First-principles data

r2SCAN predicts that MgSc2Ga2 (space group P4/mbm) (remark: doubtful) has a density of states within about 0.2 eV of the Fermi level of 0.610 states/eV per atom.